First-principles data

Sn2PtRuTa2 (space group I-42d, tetragonal) was studied in HSE06, where its high-frequency dielectric constant equals 17.1, its refraction index equals 4.13, its birefringence equals 0.004, its normal-incidence reflectivity from ε_∞ equals 0.372 and its electronic polarisability equals 24.0 Å³ per formula unit. Within r2SCAN+rVV10, Sr2AlSbTe5 (space group Cmc21) (at 300 K) is found to have a median mean free path of heat carriers of 11 nm, a thermal-conductivity-weighted median phonon group velocity of 1.4 km/s and a median lifetime of the phonons responsible for heat conduction of 7.6 ps. Within HSE06 + SOC, p-type conduction in monoclinic rubidium tantalate (remark: The holes are so heavy that they may hop rather than move in bands, which the calculation assumes) is found to have a thermoelectric power at 300 K and a carrier density of 1e+18 cm⁻³ of 743 uV/K, a thermoelectric power at 300 K and a carrier density of 1e+19 cm⁻³ of 545 uV/K, a thermoelectric power at 300 K and a carrier density of 1e+20 cm⁻³ of 346 uV/K and a thermoelectric power at 300 K and a carrier density of 1e+21 cm⁻³ of 142 uV/K. inverse trirutile Cr2TeO6 was studied in r2SCAN+U, where its √⟨u²⟩ per Cartesian component for Cr at 298 K equals 0.052 Å, its √⟨u²⟩ per Cartesian component for Te at 298 K equals 0.046 Å and its √⟨u²⟩ per Cartesian component for O at 298 K equals 0.068 Å. IrLaBa3O6 (space group R-3c, rhombohedral) (at 600 K) was studied in r2SCAN, where its median mean free path of heat carriers equals 12 nm, its thermal-conductivity-weighted median phonon group velocity equals 2.3 km/s and its median lifetime of the phonons responsible for heat conduction equals 4.9 ps. Within r2SCAN, spinel mercury thioindate (at 300 K) is found to have a lattice heat conductivity of 1.6 W/mK, a monoisotopic lattice thermal conductivity of 1.6 W/mK, a κ_lat (grain size 100 nm) of 1.3 W/mK, a phononic thermal diffusivity of 0.99 mm²/s, an isochoric heat capacity per unit volume of 1.64 MJ/(m³ K) and a heat-capacity-weighted anharmonic linewidth (% of frequency) of 3.9. La4SiO8 (space group Pnma, orthorhombic) was studied in r2SCAN, where its rms displacement u_rms of La along [100] at T = 298 K equals 0.077 Å, its rms displacement u_rms of La along [010] at T = 298 K equals 0.071 Å, its root mean square atomic displacement (La, ∥ c, 298 K) equals 0.071 Å, its rms displacement u_rms of Si along [100] at T = 298 K equals 0.080 Å, its rms displacement u_rms of Si along [010] at T = 298 K equals 0.069 Å and its root mean square atomic displacement (Si, ∥ c, 298 K) equals 0.066 Å. HfMnSe4 (space group P2/m, monoclinic) was studied in r2SCAN+rVV10, where its first moment of the normalized phonon density of states equals 148 cm⁻¹, its Debye temperature Θ_D based on the mean phonon frequency ⟨ω⟩ equals 284 K, its largest phonon band gap equals 0 cm⁻¹, its E_ZPE equals 27.6 meV/atom and its specific isochoric heat capacity c_v at T = 298 K equals 0.259 kJ/(kg K).